DFT results

Al$_4$N$_2$PSb (#8) by MACE-MPA-0 (machine-learned potential) (remark: doubtful: the cells may differ in a second way, such as a distortion that only some of them made, so their differences needn't come from the stated change) → mean atomic volume 16.5 Å^3/atom
GaAgPdPt (#99) by HSE06 → elastic modulus C$_{33}$ 186.2 GPa, elastic modulus C$_{44}$ 65.00 GPa, Hill-averaged Poisson ratio 0.343
Au2Ag6Sb (Immm), (010) surface, 4.3 Å film by WC → density of electronic states g(E) within roughly 0.2 eV on either side of the Fermi level 0.338 states/eV per atom
ordered ZnSe$_{0.25}$Te$_{0.75}$ (#215), Te$_{\mathrm{Se}}^{0}$ defect, 32-atom host supercell, chemical potentials taken from the elemental phases by HSE06 (remark: doubtful: it includes the strain energy of another functional's geometry) → E$_f$ 0.45 eV
(11$\bar{2}$0)-oriented W$_3$TaN$_4$ surface (#187), film thickness 4.3 Å by r2SCAN → average nearest-neighbour interatomic distance 2.099 angstrom, extent of the slab's atomic coordinates along the surface normal 2.721 angstrom, closest atom–atom distance 2.076 angstrom
NbW3Mo2 (P4/mmm), Hf substituting for W (next to 8 W), 1 in 12 by LDA (remark: doubtful: it includes the strain energy of another functional's geometry) → substitutional energy -0.16 eV
Rh$_2$RuFeLa$_4$Ge$_8$ (#8) by PBEsol → mean atomic volume 19.6 Å^3/atom
In$_2$Sc$_3$Mg (#123) by HSE06 (remark: doubtful: it includes the strain energy of another functional's geometry) → enthalpy of formation -0.38 eV per atom
HgRh$_4$La (#216) by revTPSS → enthalpy of formation -0.25 eV per atom
alpha-dimagnesium tricarbide, Ni$_{\mathrm{C}}$ defect (2-fold site), substitution level 1/24 by LDA (remark: doubtful: it includes the strain energy of another functional's geometry) → substitutional energy 3.50 eV
GaZnSc$_2$, (110)-oriented slab, ~9 Å thick, outermost Ga replaced by Au by PBEsol → work function 3.84 eV
Al$_2$GaAsSb$_2$ (#119), Sn$_{\mathrm{Ga}}$ defect, substitution level 1/5 by r2SCAN → substitutional energy 1.43 eV
stannite copper cadmium tin sulphide (#121) by r2SCAN → unit-cell parameter a 5.586 angstrom, lattice parameter c 10.88 angstrom [measured: a = 5.586 Å (tetragonal)]
CaNiAl, (010) film, about 8 Å thick (on the ordered crystal's own axes), with Co for the outermost Ni by r2SCAN → net spin moment 0.25 μ_B/atom
AlFe$_2$Mn (#216), V$_{\mathrm{Al}}^{0}$ defect, 32-atom host supercell, chemical potentials taken from the elemental phases by r2SCAN (remark: doubtful: the cell may not be fully relaxed) → E$_f$ 1.27 eV
GaAl3P3As (Amm2), neutral As-on-Al antisite (next to 4 P), 32-atom cell by PBEsol (remark: doubtful) → calculated largest energy gap near the Fermi level 0.202 eV
Co$_7$Rh$_3$ (#8), Ag$_{\mathrm{Rh}}$ defect (next to 10 Co and 2 Rh), substitution level 1/9 by BEEF-vdW → density of electronic states g(E) within roughly 0.4 eV on either side of the Fermi level 1.091 states/eV per atom, degree of spin polarisation around E$_F$ -40.51 %, net magnetic moment of the simulation cell (spin only) 41.81 Bohr magnetons, largest local magnetic moment (spin contribution) 1.826 Bohr magnetons
Sn3GeSe4 (P2/c), (110) surface, 10.5 Å film by r2SCAN → E$_{vac}$ − E$_{CBM}$ 3.58 eV
RhTeBr (#156) by evGW0@PBEsol → calculated direct band gap 1.729 eV
fergusonite LuNbO4 (C2/c), (110) surface, 14.0 Å film by sX-LDA → calculated energy gap 5.01 eV
Ni$_5$Pd$_2$Fe (#55), Fe$_{\mathrm{Ni}}^{0}$ defect (site 3 of 3), 32 atoms/cell by PBEsol → density of electronic states g(E) within roughly 0.4 eV on either side of the Fermi level 1.142 states/eV per atom, degree of spin polarisation around E$_F$ -53.54 %, net magnetic moment of the simulation cell (spin only) 29.16 Bohr magnetons, largest local magnetic moment (spin contribution) 2.955 Bohr magnetons
Sc$_3$C$_2$ (#167), Ti$_{\mathrm{Sc}}$ defect, substitution level 1/18 by HISS (remark: doubtful: the cells may differ in a second way, such as a distortion that only some of them made, so their differences needn't come from the stated change) → density of electronic states g(E) within roughly 0.4 eV on either side of the Fermi level 0.356 states/eV per atom
Ta$_5$BGe$_3$ (#193), V$_{\mathrm{Ta}}^{0}$ defect (8-fold site), 36-atom host supercell, chemical potentials taken from the elemental phases by MACE-MPA-0 (machine-learned potential) → E$_f$ 0.83 eV
Ir$_4$Zr$_3$ (#148) by OFR2 → density of electronic states g(E) within roughly 0.4 eV on either side of the Fermi level 0.596 states/eV per atom
ZnCu$_6$O$_8$ (#225), Mg$_{\mathrm{Zn}}$ defect, substitution level 1/4 by r2SCAN → unit-cell parameter a 8.999 angstrom, average nearest-neighbor distance at the 8-coordinate dopant site 2.202 angstrom, volume change per atom -0.093 %
lithium rubidium molybdate (#173) by MACE-MPA-0 (machine-learned potential) → mean atomic volume 19.2 Å^3/atom
SnGe3SeTe3 (Pm) by PBEsol → calculated largest energy gap near the Fermi level 0.287 eV, calculated HOMO-LUMO energy gap ΔE$_{HL}$ 0.287 eV
(010)-oriented BaSrCdPBi surface (#36), film thickness 17.0 Å by HISS → E$_{vac}$ − E$_{CBM}$ 2.00 eV
Bi$_4$Pt$_2$Rh (#12) by PBEsol → density of electronic states g(E) within roughly 0.2 eV on either side of the Fermi level 0.493 states/eV per atom, G$_H$ 34.01 GPa, polycrystalline Young's modulus (Hill) 91.00 GPa, Hill-averaged Poisson ratio 0.338, speed of sound (longitudinal, polycrystalline) 3.231 km/s, speed of sound (shear waves, polycrystal) 1.599 km/s
Sc$_4$GeO$_8$ (#12) by PBEsol (remark: doubtful) → harmonic mean of the directional hole effective masses 6.360 m_0
(110)-oriented Ga$_2$PdRu surface (#123), film thickness 4.3 Å by PBEsol → calculated energy gap 0.00 eV
Sb$_3$O$_4$Cl (#13), V$_{\mathrm{O}}^{0}$ defect (2-fold site), 32-atom host supercell, chemical potentials taken from the elemental phases by HSE06 → E$_f$ 3.30 eV